triclinic RbMgAsBr5Cl (space group No. 1); HSE06; energy of formation -1.26 eV/atom
tetragonal CaCo2Si2 (space group No. 139); PET-OMat-S (machine-learned potential); energy of formation -0.62 eV/atom
TiNbRu4Al2 (space group Pmm2); SevenNet-l3i5 (machine-learned potential); energy of formation -0.44 eV/atom
cubic Cs2LiLuCl6 (space group No. 225); PET-OMat-S (machine-learned potential); energy of formation -2.31 eV/atom
hexagonal Ta5NbN6 (space group No. 174); r²SCAN; energy of formation -1.35 eV/atom
tetragonal SrMgAu2Sn (space group No. 119); PBEsol; energy of formation -0.63 eV/atom
InGaAl3N5 (space group Imm2); PET-OMAD-S (machine-learned potential); energy of formation -0.97 eV/atom
monoclinic BeCdSeTe (space group No. 9); PBEsol; energy of formation -0.49 eV/atom
orthorhombic TaW3 (space group No. 71); SevenNet-0 (machine-learned potential); energy of formation -0.22 eV/atom
hexagonal HfZrAsP (space group No. 186); MS2; energy of formation -1.32 eV/atom
ScZrSnN (space group P63mc); WC (remark: doubtful: it includes the strain energy of another functional's geometry); energy of formation -1.36 eV/atom
monoclinic AgPbAlTe3 (space group No. 8); HSE06; energy of formation -0.39 eV/atom
NbTi2AlB (space group P4/mmm); MS-B86bl; energy of formation -0.31 eV/atom
monoclinic Mo3WSSe7 (space group No. 6); rVV10; energy of formation -0.61 eV/atom
CdI2-type MnO2; LAK (remark: doubtful: it includes the strain energy of another functional's geometry); energy of formation -1.99 eV/atom; vs experimental value: MnO2 (TiO2 type): formation enthalpy -520 kJ/mol
trigonal Li3Ag2AuAt6 (space group No. 157); PBEsol; energy of formation -0.62 eV/atom